Computed values

## Si vacancy with added H near the interface of pseudomorphic Si0.5Ge0.5 on Si(001), 3.4 Å into the Si from interface 1
hybrid DFT (HSE06) results
remark: one site in one model; not checked against measurements
passivation energy ΔE<sub>pass</sub> w.r.t. molecular H<sub>2</sub> at E<sub>F</sub> − E<sub>VBM</sub> = E<sub>g</sub>/2 in Si<sub>0.5</sub>Ge<sub>0.5</sub> (< 0 if exothermic): -0.72 eV

## Si vacancy with added 2 H near the interface of HfO2/SiO2 on Si0.75Ge0.25(001) strained to Si, 3.1 Å into the Si0.75Ge0.25 from interface 1, the upper (001) face of Si0.75Ge0.25 against SiO2
hybrid DFT (HSE06) results
remark: one site in one model; the defect moves or rebonds away from this site; not checked against measurements
passivation energy ΔE<sub>pass</sub> w.r.t. molecular H<sub>2</sub> at E<sub>F</sub> − E<sub>VBM</sub> = E<sub>g</sub>/2 in Si<sub>0.75</sub>Ge<sub>0.25</sub> (< 0 if exothermic): -1.66 eV

## C on Si's site with added H near the interface of nitrided SiO2 on 4H-SiC(11-20), 6.8 Å into the 4H-SiC from interface 1
hybrid DFT (HSE06) results
remark: one site in one model; the passivant doesn't stay bonded at the defect; not checked against measurements
passivation reaction energy E<sub>r</sub> w.r.t. H<sub>2</sub> molecules, with the Fermi energy at the centre of the 4H-SiC band gap (negative values exothermic): 0.77 eV

## C substituting for O, with H added, near the a-HfO<sub>2</sub>/a-InGaZnO<sub>4</sub> interface, 3.7 Å into the amorphous InGaZnO4 from interface 2
DFT (r2SCAN) results
remark: one site in one model; includes a wider rearrangement of the stack; an unsure charge correction; the passivant doesn't stay bonded at the defect; its depth differs with its charge; not checked against measurements
DFT reaction energy of passivation against H<sub>2</sub> molecules, E<sub>F</sub> at mid-gap in amorphous InGaZnO<sub>4</sub> (negative values exothermic): -1.03 eV

## N on O's site with added H near the interface of amorphous Al2O3 on amorphous In3GaZn2O8, 2.4 Å into the amorphous In3GaZn2O8 from interface 1
hybrid DFT (HSE06) results
remark: one site in one model; includes a wider rearrangement of the stack; its depth differs with its charge; the passivant doesn't stay bonded at the defect; not checked against measurements
DFT reaction energy of passivation against H<sub>2</sub> molecules, E<sub>F</sub> at mid-gap in amorphous In<sub>3</sub>GaZn<sub>2</sub>O<sub>8</sub> (negative values exothermic): -0.82 eV

## an O vacancy with added 2 H near the interface of GeO2 on Ge(001), 0.4 Å into the amorphous GeO2 from interface 1
hybrid DFT (HSE06) results
remark: one site in one model; not checked against measurements
reaction energy ΔE for passivation with a reservoir of H<sub>2</sub> molecules (Fermi level in the middle of the germanium band gap, negative when exothermic): -0.70 eV

## an O vacancy with added H near the interface of amorphous Al2O3 on ZnO(11-20), 0.5 Å into the amorphous Al2O3 from interface 1
HISS results
remark: one site in one model; a lower structure may be missing; the passivant doesn't stay bonded at the defect; its depth differs with its charge; not checked against measurements
passivation energy ΔE<sub>pass</sub> w.r.t. molecular H<sub>2</sub> at E<sub>F</sub> − E<sub>VBM</sub> = E<sub>g</sub>/2 in ZnO (< 0 if exothermic): -1.24 eV

## Si₂=N• dangling bond with added H near the polar-face Si<sub>3</sub>N<sub>4</sub>/Al<sub>0.25</sub>Ga<sub>0.75</sub>N interface, 2.6 Å into the amorphous Si3N4 from interface 2, the N face, (000-1), of Al0.25Ga0.75N against Si3N4
hybrid DFT (HSE06) results
remark: one site in one model; a lower structure may be missing; not checked against measurements
passivation energy ΔE<sub>pass</sub> w.r.t. molecular H<sub>2</sub> at E<sub>F</sub> − E<sub>VBM</sub> = E<sub>g</sub>/2 in Al<sub>0.25</sub>Ga<sub>0.75</sub>N (< 0 if exothermic): -1.64 eV

## H-decorated O vacancy close to the interface of SiO<sub>2</sub> on Si(001), 0.3 Å into the Si from interface 1
HISS results
remark: one site in one model; not checked against measurements
reaction energy ΔE for passivation with a reservoir of H<sub>2</sub> molecules (Fermi level in the middle of the silicon band gap, negative when exothermic): 0.86 eV

## O vacancy with added 2 H near the interface of SiO2 on Si0.5Ge0.5(001) strained to Si, 0.3 Å into the Si0.5Ge0.5 from interface 1
HISS results
remark: one site in one model; not checked against measurements
passivation energy ΔE<sub>pass</sub> w.r.t. molecular H<sub>2</sub> at E<sub>F</sub> − E<sub>VBM</sub> = E<sub>g</sub>/2 in Si<sub>0.5</sub>Ge<sub>0.5</sub> (< 0 if exothermic): -0.66 eV

## Si-site N complexed with H in the vicinity of the Si(001)–Si<sub>2</sub>N<sub>2</sub>O interface, 3.9 Å into the Si from interface 1
hybrid DFT (HSE06) results
remark: one site in one model; an unsure charge correction; not checked against measurements
reaction energy ΔE for passivation with a reservoir of H<sub>2</sub> molecules (Fermi level in the middle of the silicon band gap, negative when exothermic): -2.01 eV

## oxygen-vacancy–hydrogen complex near the amorphous SiO<sub>2</sub>/amorphous InGaZnO<sub>4</sub> interface (model no. 2), 3.2 Å into the amorphous InGaZnO4 from interface 1
HISS results
remark: one site in one model; the defect moves or rebonds away from this site; an unsure charge correction; a lower structure may be missing; the passivant doesn't stay bonded at the defect; includes a wider rearrangement of the stack; not checked against measurements
DFT reaction energy of passivation against H<sub>2</sub> molecules, E<sub>F</sub> at mid-gap in amorphous InGaZnO<sub>4</sub> (negative values exothermic): -1.68 eV

## V_N–2H complex near the interface of Si<sub>3</sub>N<sub>4</sub> on the polar GaN faces, 6.0 Å into the GaN from interface 2, the N face, (000-1), of GaN against Si3N4
hybrid DFT (HSE06) results
remark: one site in one model; its depth differs with its charge; not checked against measurements
passivation energy ΔE<sub>pass</sub> w.r.t. molecular H<sub>2</sub> at E<sub>F</sub> − E<sub>VBM</sub> = E<sub>g</sub>/2 in GaN (< 0 if exothermic): 0.04 eV

## V_N–H complex near the Al<sub>2</sub>O<sub>3</sub>/GaN(0001) interface, 4.1 Å into the GaN from interface 1, the Ga face, (0001), of GaN against Al2O3
HISS results
remark: one site in one model; the passivant doesn't stay bonded at the defect; not checked against measurements
passivation energy ΔE<sub>pass</sub> w.r.t. molecular H<sub>2</sub> at E<sub>F</sub> − E<sub>VBM</sub> = E<sub>g</sub>/2 in GaN (< 0 if exothermic): -0.01 eV

## Ga-site vacancy with 3 H atoms added, near the interface of Al<sub>2</sub>SiO<sub>5</sub> on (0001) GaN, 3.5 Å into the GaN from interface 1, the Ga face, (0001), of GaN against Al2SiO5
HISS results
remark: one site in one model; the defect moves or rebonds away from this site; includes a wider rearrangement of the stack; not checked against measurements
passivation energy ΔE<sub>pass</sub> w.r.t. molecular H<sub>2</sub> at E<sub>F</sub> − E<sub>VBM</sub> = E<sub>g</sub>/2 in GaN (< 0 if exothermic): -6.75 eV

## Si vacancy decorated with 4 H atoms near the interface of SiO<sub>2</sub> on Si-strained Si<sub>0.75</sub>Ge<sub>0.25</sub>(110), 2.9 Å into the Si0.75Ge0.25 from interface 1
HISS results
remark: one site in one model; includes a wider rearrangement of the stack; its rebonding leaves an atom further out short of a bond; not checked against measurements
passivation energy ΔE<sub>pass</sub> w.r.t. molecular H<sub>2</sub> at E<sub>F</sub> − E<sub>VBM</sub> = E<sub>g</sub>/2 in Si<sub>0.75</sub>Ge<sub>0.25</sub> (< 0 if exothermic): -2.10 eV

## HfO<sub>2</sub>/SiO<sub>2</sub> bilayer on Si(110), Si dangling bond (backed by three Si, a centre of the Pb family) with added H near the interface, 0.6 Å into the Si from interface 4, the lower (110) face of Si against SiO2
hybrid DFT (HSE06) results
remark: one site in one model; a lower structure may be missing; this method missed its lab check
reaction energy ΔE for passivation with a reservoir of H<sub>2</sub> molecules (Fermi level in the middle of the silicon band gap, negative when exothermic): -1.17 eV

## V_N–H pair near the SiO<sub>2</sub>/GaN heterointerface on the polar faces, 1.3 Å into the GaN from interface 1, the Ga face, (0001), of GaN against SiO2
HISS results
remark: one site in one model; the defect moves or rebonds away from this site; includes a wider rearrangement of the stack; an unsure charge correction; its depth differs with its charge; not checked against measurements
passivation energy ΔE<sub>pass</sub> w.r.t. molecular H<sub>2</sub> at E<sub>F</sub> − E<sub>VBM</sub> = E<sub>g</sub>/2 in GaN (< 0 if exothermic): 0.06 eV

## complex of one sulfur vacancy and 2 hydrogen atoms near the interface of amorphous Al<sub>2</sub>O<sub>3</sub> on single-layer MoS<sub>2</sub>, 1.5 Å into the monolayer MoS2 from interface 1
HSE06+D3(BJ) results
remark: one site in one model; not checked against measurements
reaction energy for passivation exchanging atoms with gas-phase H<sub>2</sub>, Fermi level at mid-gap of monolayer MoS<sub>2</sub>, exothermic negative: -1.91 eV

## Si-site N complexed with H in the vicinity of the Si(001)–HfO<sub>2</sub> interface, 8.2 Å into the Si from interface 2, the lower (001) face of Si against HfO2
HISS results
remark: one site in one model; the passivant doesn't stay bonded at the defect; not checked against measurements
reaction energy ΔE for passivation with a reservoir of H<sub>2</sub> molecules (Fermi level in the middle of the silicon band gap, negative when exothermic): -0.70 eV

## C dangling bond (backed by three C) with added H near the interface of SiO2 on diamond(111), 0.9 Å into the diamond from interface 2
DFT (r2SCAN) results
remark: one site in one model; a lower structure may be missing; not checked against measurements
passivation reaction energy (negative if exothermic) exchanging atoms with H2 molecules (Fermi level at mid-gap of diamond): -2.14 eV

## an O vacancy with added H near the interface of amorphous La2O3 on amorphous SiO2, 1.8 Å into the amorphous La2O3 from interface 1
HISS results
remark: one site in one model; the defect moves or rebonds away from this site; a lower structure may be missing; the passivant doesn't stay bonded at the defect; includes a wider rearrangement of the stack; an unsure charge correction; not checked against measurements
DFT reaction energy of passivation against H<sub>2</sub> molecules, E<sub>F</sub> at mid-gap in amorphous La<sub>2</sub>O<sub>3</sub> (negative values exothermic): -0.97 eV